compound & case & theory & remark & result \\
\hline
Cl-passivated Si(100) (2×1), one Cl per dimer atom, after 6.8 per nm² of Cl-to-F exchange & one impact of a neutral 25 eV Ar atom, incident along the normal, aimed at a point 0.1 Å from the highest Si atom, on a line that passes 0.59 Å from F 1.5 Å above the top and 0.10 Å from Si at the top, slab at 0 K & r2SCAN molecular dynamics & one trajectory, not a mean & maximum depth d_max of Ar below the topmost host atom (negative above it) -0.94 Å; minimum projectile–F separation during the impact 1.58 Å; minimum projectile–Si separation during the impact 2.21 Å; largest recoil energy imparted to any one silicon atom of the target 7.07 eV; largest recoil energy imparted to any one fluorine atom of the target 14.49 eV \\
reconstructed bare β-Si3N4(0001) & one impact of a neutral 35 eV Ar atom, incident along the normal, aimed at a point 0.1 Å from the highest atom, which is N, on a line that passes 0.10 Å from N at the top and 1.47 Å from Si 0.6 Å below the top, slab at 0 K & r2SCAN molecular dynamics & the slab is thin for this impact; one trajectory, not a mean & maximum depth d_max of Ar below the topmost host atom (negative above it) 0.98 Å \\